First-principles data

Ga3Al3AsP5 in Cm
functional: SevenNet-l3i5 (machine-learned potential)
compression modulus: 77 GPa

Cd<sub>4</sub>Zn<sub>2</sub>Te<sub>3</sub>S<sub>3</sub> in #5
functional: Stillinger-Weber (force field)
compression modulus: 59 GPa